Computed values

formula, symmetry, case, functional, remark, result
AgTi, P4/mmm, -, PET-OMat-S (machine-learned potential), -, elastic modulus C44 62.69 GPa; νH 0.358; longitudinal acoustic velocity (polycrystalline average) 4.398 km s⁻¹; isotropic aggregate VS 2.066 km s⁻¹; Debye temperature derived from elastic moduli 268.1 K
AlFeRu2, Fm-3m, tetrahedral magnetic structure, HSE, -, calculated band gap Eg 0.00 eV
BiHgBaNa, F-43m, (111) plane strained biaxially by +1.5%, PET-OMAD-S (machine-learned potential), -, total energy per atom referenced to zero strain 2.007 meV per atom; average in-plane stress (tensile positive) 0.650 GPa
MnCoGe, P63/mmc, -0.75% uniaxial strain along [11-20], r²SCAN, doubtful, total energy per atom referenced to zero strain 0.472 meV per atom; uniaxial tensile stress (negative in compression) -1.583 GPa
Fe17La2B3, R-3m, -, GGA-PBE, -, net magnetic moment μ 1.58 μB/atom
GaMg2CuTe4, I-42m, -, TASK, -, calculated band gap Eg 1.65 eV
MgCdZn4O6, P3, -, r²SCAN, -, volume per atom 12.5 Å³ per atom
TiMnTe4, P-3m1, -, LDA, -, net magnetic moment μ 0.38 μB/atom